DFT results

calcium ferrite-type CaAl<sub>2</sub>O<sub>4</sub> (space group Pnma), aluminum vacancy (VAl) | the study of a defect (r²SCAN, against HSE06's band edges, with one trapped carrier's self-interaction removed) | defect's formation energy in mid-gap, under the growth that favours it 0.62 eV
ZnGaAlO<sub>4</sub> (space group Imma), chromium replacing gallium (CrGa) | the study of a defect (r²SCAN, against HSE06's band edges) | defect's formation energy in mid-gap, under the growth that favours it -0.08 eV
Ag6SiO4(SO4) (space group I41/amd), Al on Si's site | the study of a defect (r²SCAN, against HSE06's band edges) | defect's formation energy in mid-gap, under the growth that favours it 1.16 eV
luzonite-type In<sub>0.75</sub>Ga<sub>0.25</sub>As (space group P-43m), carbon replacing arsenic (CAs) | the study of a defect (r²SCAN+rVV10, against HSE06's band edges) | defect's formation energy in mid-gap, under the growth that favours it 2.39 eV
BeSnAsP (space group Cc), zirconium replacing tin (ZrSn) | the study of a defect (r²SCAN, against HSE06's band edges) | defect's formation energy in mid-gap, under the growth that favours it 2.05 eV
9R-BaSiO<sub>3</sub>, magnesium replacing silicon (MgSi) | the study of a defect (r²SCAN, against HSE06's band edges, with one trapped carrier's self-interaction removed) | defect's formation energy in mid-gap, under the growth that favours it -2.79 eV
zincblende BP (space group F-43m), palladium replacing boron (PdB) | the study of a defect (r²SCAN, against HSE06's band edges) | defect's formation energy in mid-gap, under the growth that favours it 3.74 eV
Pb<sub>8</sub>Zr<sub>5</sub>Ti<sub>3</sub>O<sub>24</sub> (space group Pm), arsenic replacing titanium (AsTi) | the study of a defect (r²SCAN, against HSE06's band edges) | defect's formation energy in mid-gap, under the growth that favours it 1.17 eV
CuCd<sub>2</sub>GaSe<sub>4</sub> (space group I-42m), interstitial zinc atom (Zn<sub>i</sub>) | the study of a defect (r²SCAN+rVV10, against HSE06's band edges) | defect's formation energy in mid-gap, under the growth that favours it 1.76 eV | interstitial's formation energy in mid-gap, from its element 0.91 eV
antifluorite Mg<sub>2</sub>C, interstitial phosphorus atom (P<sub>i</sub>) | the study of a defect (r²SCAN, against HSE06's band edges) | defect's formation energy in mid-gap, under the growth that favours it 4.87 eV | interstitial's formation energy in mid-gap, from its element 2.81 eV
monoclinic Cu2GeS3 (space group Cc), interstitial H | the study of a defect (r²SCAN, against HSE06's band edges) | defect's formation energy in mid-gap, under the growth that favours it 1.66 eV
Sr<sub>3</sub>W<sub>2</sub>O<sub>9</sub> (space group C2/c), interstitial bromine atom (Br<sub>i</sub>) | the study of a defect (r²SCAN, against HSE06's band edges) | defect's formation energy in mid-gap, under the growth that favours it 4.83 eV | interstitial's formation energy in mid-gap, from its element 3.75 eV